Computed values

GGA-PBEsol predicts that TaVNbRu [P4mm] (at the lattice parameters of TaVMoRu) has a density of states within about 0.2 eV of the Fermi energy of 0.660 states/eV per atom and a mean Fermi velocity ⟨v_F⟩ of 4.177 10⁵ m/s.
r2SCAN+D3(BJ) predicts that Ga2InN2As [P3m1] has a density of states within about 0.2 eV of the Fermi energy of 0.086 states/eV per atom.
rVV10 gives Sn2S2SeTe [P3m1] a density of states within about 0.2 eV of the Fermi energy of 0.273 states/eV per atom, an arithmetic mean of the Voigt and Reuss shear moduli of 13.87 GPa, a polycrystalline Young's modulus (Hill) of 36.68 GPa, a C11 of 76.75 GPa, a C12 of 39.52 GPa and a C13 of 20.03 GPa.
optB86b-vdW gives La2Rh3Ni [R-3m] a density of states within about 0.2 eV of the Fermi energy of 0.578 states/eV per atom.
optB88-vdW+U predicts that CaFeCoP2 [I-4m2] (at the lattice parameters of BaFeCoP2) has a density of states within about 0.2 eV of the Fermi energy of 0.483 states/eV per atom.
mBEEF gives ScZnIn2 [P4/mmm] a density of states within about 0.2 eV of the Fermi energy of 0.315 states/eV per atom and a mean Fermi velocity ⟨v_F⟩ of 8.264 10⁵ m/s.
HSE predicts that ScZnIn [F-43m] has a density of states within about 0.2 eV of the Fermi energy of 0.170 states/eV per atom, a mean Fermi velocity ⟨v_F⟩ of 4.507 10⁵ m/s, an arithmetic mean of the Voigt and Reuss shear moduli of 47.19 GPa, a polycrystalline Young's modulus (Hill) of 115.8 GPa, a C11 of 125.5 GPa and a C12 of 43.05 GPa.
DFT-LDA gives Y2AuCu [Amm2] a density of states within about 0.2 eV of the Fermi energy of 0.773 states/eV per atom and a mean Fermi velocity ⟨v_F⟩ of 3.304 10⁵ m/s.
rVV10 predicts that TaMoS3Te [P3m1] ((0001) in-plane biaxial strain of +1%) (remark: doubtful: two programs disagree under rVV10) has a density of states within about 0.2 eV of the Fermi energy of 0.513 states/eV per atom.
N12 gives BaMnGa2Ge [P4/mmm] a density of states within about 0.2 eV of the Fermi energy of 0.418 states/eV per atom, an arithmetic mean of the Voigt and Reuss shear moduli of 63.41 GPa, a polycrystalline Young's modulus (Hill) of 152.5 GPa, a C11 of 222.2 GPa, a C12 of 14.22 GPa and a C13 of 13.88 GPa.
BEEF-vdW gives Pb2HgSnS4 [Pmm2] a density of states within about 0.2 eV of the Fermi energy of 0.118 states/eV per atom.
rVV10 gives 1T-MnSe2 (+2.25% equibiaxial strain in (0001), other strain components zero) a density of states within about 0.2 eV of the Fermi energy of 0.471 states/eV per atom, a mean Fermi velocity ⟨v_F⟩ of 2.815 10⁵ m/s, an electron spin polarization in an energy window around E_F of -5.28 %, a largest local spin magnetic moment μ_spin of 3.133 μB, an E_strained − E_unstrained of 6.511 meV atom⁻¹ and a mean in-plane stress σ_∥ (positive = tensile) of 2.270 GPa. Experimentally, unstrained MnSe2 (cubic, Pa-3) has an ordered moment of 5 μB (for Mn, 4.2 K).
GGA-PBEsol predicts that Ti2PdIn [P4/mmm] has a density of states within about 0.2 eV of the Fermi energy of 1.075 states/eV per atom, a mean Fermi velocity ⟨v_F⟩ of 3.429 10⁵ m/s, an arithmetic mean of the Voigt and Reuss shear moduli of 47.03 GPa, a polycrystalline Young's modulus (Hill) of 126.7 GPa, a C11 of 167.6 GPa and a C12 of 128.9 GPa.
r²SCAN gives WSnPtS6 [Cm] (remark: doubtful) a density of states within about 0.2 eV of the Fermi energy of 0.293 states/eV per atom.
mBEEF predicts that TiAu2 [I4/mmm] ((100) in-plane biaxial strain of +1.2%) has a density of states within about 0.2 eV of the Fermi energy of 0.455 states/eV per atom, a mean Fermi velocity ⟨v_F⟩ of 3.339 10⁵ m/s, an electron spin polarization in an energy window around E_F of 45.31 % and a largest local spin magnetic moment μ_spin of 0.485 μB.
DFT-LDA gives RbCoF6 [R-3m] a density of states within about 0.2 eV of the Fermi energy of 0.759 states/eV per atom, an electron spin polarization in an energy window around E_F of -100 % and a largest local spin magnetic moment μ_spin of 1.282 μB.
r2SCAN+rVV10 gives V6Mo [R-3] (-3% biaxial strain in the (0001) plane) a density of states within about 0.2 eV of the Fermi energy of 1.298 states/eV per atom and a mean in-plane stress σ_∥ (positive = tensile) of -3.808 GPa.
BEEF-vdW gives VWS2Te2 [P3m1] (at the lattice parameters of NbWS2Te2) a density of states within about 0.2 eV of the Fermi energy of 0.381 states/eV per atom, an electron spin polarization in an energy window around E_F of -51.48 % and a largest local spin magnetic moment μ_spin of 0.857 μB.
OFR2 predicts that TiRu2Al3 [P4/mmm] (at the lattice parameters of TiCo2Al3) has a density of states within about 0.2 eV of the Fermi energy of 0.749 states/eV per atom.
OFR2 gives Al2Y [I4/mmm] a density of states within about 0.2 eV of the Fermi energy of 0.689 states/eV per atom and a mean Fermi velocity ⟨v_F⟩ of 5.291 10⁵ m/s.
DFT-LDA gives ZrNb2C [Cmmm] a density of states within about 0.2 eV of the Fermi energy of 0.643 states/eV per atom and a mean Fermi velocity ⟨v_F⟩ of 3.094 10⁵ m/s.
HSE06+D3(BJ) predicts that 1T-TiSe2 (-1.2% [1-100] uniaxial strain) has a density of states within about 0.2 eV of the Fermi energy of 0.119 states/eV per atom.
AM05 predicts that SrAgIn [C2/m] has a density of states within about 0.2 eV of the Fermi energy of 0.573 states/eV per atom.
optB86b-vdW gives TiCo2Al2 [I4/mmm] (pressure: 6 GPa) a density of states within about 0.2 eV of the Fermi energy of 0.926 states/eV per atom, an electron spin polarization in an energy window around E_F of -25.37 % and a largest local spin magnetic moment μ_spin of 1.220 μB.
GGA-PBEsol gives YMgLa2 [Fm-3m] a density of states within about 0.2 eV of the Fermi energy of 1.321 states/eV per atom, a mean Fermi velocity ⟨v_F⟩ of 2.991 10⁵ m/s, a C11 of 35.35 GPa, a C12 of 36.35 GPa, a C44 of 35.57 GPa and a Drude ħω_p (rms average over x, y and z) of 3.524 eV.
SCAN gives Zr4C5 [I4/m] a density of states within about 0.2 eV of the Fermi energy of 0.423 states/eV per atom.
r²SCAN gives VNi [P4/mmm] a density of states within about 0.2 eV of the Fermi energy of 0.866 states/eV per atom and a mean Fermi velocity ⟨v_F⟩ of 3.828 10⁵ m/s.
r²SCAN predicts that Ra2LaMoO6 [Fm-3m] has a density of states within about 0.2 eV of the Fermi energy of 0.415 states/eV per atom.
HSE gives hcp Al [P63/mmc] a density of states within about 0.2 eV of the Fermi energy of 0.372 states/eV per atom and a mean Fermi velocity ⟨v_F⟩ of 16.56 10⁵ m/s.
LAK predicts that tetragonal SrCuO2 has a density of states within about 0.2 eV of the Fermi energy of 0.174 states/eV per atom and a mean Fermi velocity ⟨v_F⟩ of 6.893 10⁵ m/s.
HSE gives PdCuPO [P4/nmm] a density of states within about 0.2 eV of the Fermi energy of 0.405 states/eV per atom.
HSE predicts that LaMo2Ga2C [P4/mmm] has a density of states within about 0.2 eV of the Fermi energy of 0.338 states/eV per atom, an arithmetic mean of the Voigt and Reuss shear moduli of 109.5 GPa, a polycrystalline Young's modulus (Hill) of 266.4 GPa, a C11 of 382.4 GPa, a C12 of 68.18 GPa and a C13 of 77.88 GPa.